DFT results

formula & symmetry & system & functional & EA [eV] \\
\hline
CuInSSe & R3m & (112̄0) slab, 4.0 Å thick layer & RPBE & 3.61 \\